Computed values

Cs2Cu2HfSe4 [P2], C222 order with 50% unlike pairs; WC (remark: doubtful: it includes the strain energy of another functional's geometry); energy relative to the C222 ordering with 100% unlike pairs: 39.78 meV/atom
C3H20Cl2N2O5Pt [P-1], at 1 GPa; HSE06+D3(BJ); calculated electronic band gap: 3.75 eV
CsH3Cu2S2O10 [C2/m]; SevenNet-0 (machine-learned potential); bulk elastic modulus: 20 GPa
SrCaBi4O8 [Cm]; rev-vdW-DF2 (remark: doubtful); hole effective mass m_h* harmonically averaged over directions: 2.215 mₑ
CsRbLa2O4 [P-6m2], -2% [1-100] uniaxial strain; LDA; V/N: 19.1 Å³/atom
Ag6SeO6 [R-3], (11-20) biaxial strain, ε = -2%; HSE06; V/N: 13.9 Å³/atom
Bi2TeO6 [Cmce], at 3 GPa; DD-r²SCANH; calculated electronic band gap: 3.28 eV
BeMgHgSe3 [Cm]; r2SCAN (remark: doubtful); hole effective mass m_h* harmonically averaged over directions: 0.413 mₑ
Mg2LaTaO6 [R-3]; LDA; calculated electronic band gap: 4.27 eV
MgSnSi2O6 [R-3], R3 ordered phase, 75% dissimilar pairs; rev-vdW-DF2; V/N: 12.6 Å³/atom
LaPb2 [Cmmm]; r²SCAN-L (remark: doubtful: it includes the strain energy of another functional's geometry); heat of formation: -0.57 eV per atom; vs measured: LaPb2 (phase not stated): formation enthalpy -180.8 kJ/mol (direct isoperibol calorimetry)
Ca2ZnNSb [P2_1/m], (100) biaxial strain, ε = +1%; PET-OMAD-S (machine-learned potential); ΔE vs. the undeformed cell: 1.366 meV/atom; average of the two in-plane principal stresses (tension taken as positive): 1.011 GPa
ZnSnAsP [I2_12_12_1]; PBEsol+U; V/N: 23.4 Å³/atom
ZnNi2Br6 [P-31m], in the unit cell of CdNi2Br6; HLE16; magnetization M: 0.44 μ_B/atom
Ba2Sc2O5 [P4/mmm], at 9 GPa; HSE06 (remark: doubtful: two programs disagree under PBEsol); calculated electronic band gap: 3.07 eV
NiTi [P31m], at 2 GPa; PBEsol; N(E) within ~0.4 eV of E_F: 1.159 states/eV per atom; largest local spin magnetic moment μ_spin: 0.002 Bohr magnetons
VNi7 [P-6m2]; PBEsol; arithmetic mean of the Voigt and Reuss shear moduli: 91.87 GPa; polycrystalline Young's modulus (Hill): 244.2 GPa; elastic stiffness constant C11: 377.7 GPa; elastic stiffness constant C12: 183.6 GPa; elastic stiffness constant C13: 148.7 GPa; elastic stiffness constant C33: 426.2 GPa
Fe4Ni5 [I4/m], at 15 GPa; PBEsol+DMFT; maximum long-time d-shell magnetic moment in the paramagnetic phase: 1.650 Bohr magnetons; largest unscreened (instantaneous) d-shell local moment: 2.277 Bohr magnetons
Cu2CdGeTe4 [Ama2]; SevenNet-l3i5 (machine-learned potential); bulk elastic modulus: 45 GPa
VTiSi4 [F222]; r2SCAN; V/N: 13.2 Å³/atom
β-KrF2, at 1 GPa; DD-r²SCANH; calculated electronic band gap: 7.84 eV
YZnAl4 [F-43m], in the unit cell of YMgAl4; r2SCAN; N(E) within ~0.2 eV of E_F: 0.625 states/eV per atom
Ta2Ru5Co [P4/mmm]; vdW-DF2; N(E) within ~0.2 eV of E_F: 1.165 states/eV per atom
MnCu4Hg5 [P4/mmm], +2.4% (001) biaxial strain, out-of-plane dimension fixed; r2SCAN (remark: doubtful); ΔE vs. the undeformed cell: 11.73 meV/atom